Q: What does r2SCAN give for Fe1 Zn1 (No. 123)?
A: The shear modulus is 55 GPa and the Young's modulus is 146 GPa.